Computed values

monoclinic ordered Cs0.5Na0.5InI2 (space group P2/m, #10) by HSE06 -> calculated electronic band gap 2.51 eV